Simulation summary

HSE06 run on KCuFeF6 [Cc, No. 9] finished: theoretical smallest direct gap = 4.57 eV, calculated density = 3.18 g cm⁻³
r²SCAN run on Zr3Ti3P2S4 [P3m1] (remark: the magnetic order is undecided) finished: magnetization M = 0.14 μB per atom
r²SCAN run on PdCrS2 [R-3m, No. 166] finished: calculated density = 5.28 g cm⁻³, energy relative to competing phases = 132 meV/atom, energy of cohesion = 4.02 eV atom⁻¹, density of states at the Fermi level = 0.48 per eV per atom
r²SCAN run on Zr2O3Se [P21/m, No. 11] finished: magnetization M = 0.00 μB per atom
r²SCAN+rVV10 run on FeTlAs [P4/nmm, No. 129] finished: magnetization M = 0.00 μB per atom
r²SCAN run on ScPdCuGa [F-43m, No. 216] finished: average volume per atom = 15.3 Å3/atom
HSEsol run on rock-salt calcium polonide finished: theoretical smallest direct gap = 2.44 eV, calculated density = 6.09 g cm⁻³, energy relative to competing phases = -441 meV/atom [measured: density = 6.04 g/cm³ (halite type)]
PBE run on FeSnF5 [P-1, No. 2] finished: theoretical smallest direct gap = 0.98 eV
r²SCAN+rVV10 run on GdNiZnGa3 [Pmma] finished: bulk modulus B = 103 GPa
r²SCAN+rVV10 run on Tl3Hg2ScO3 [P21/m] finished: shear modulus = 13 GPa, E = 33 GPa
r²SCAN+rVV10 run on stannite-type Cu2HgSnTe4 finished: calculated density = 6.68 g cm⁻³, energy relative to competing phases = 2 meV/atom, energy of cohesion = 2.98 eV atom⁻¹ [measured: density = 6.76 g/cm³ (stannite, 300 K, X-ray)]
rev-vdW-DF2 run on HgAs2 [C2/m, No. 12] finished: average volume per atom = 24.8 Å3/atom
r²SCAN run on Sc7Pt3 [P63mc, No. 186] finished: magnetization M = 0.29 μB per atom
PBE run on BiCu2O4 [I41/a] finished: ΔH_f = -0.79 eV atom⁻¹
r²SCAN run on WRuB [Pmma, No. 51] finished: calculated density = 14.17 g cm⁻³, energy of cohesion = 7.05 eV atom⁻¹, density of states at the Fermi level = 0.53 per eV per atom
r²SCAN+U run on BaCr2F6 [I4122, No. 98] finished: maximum local magnetic moment = 3.02 μ_B, saturation magnetic polarisation J_s = 0.00 T, energy gain of the FM state over the most stable alternative spin configuration = -96 meV per magnetic atom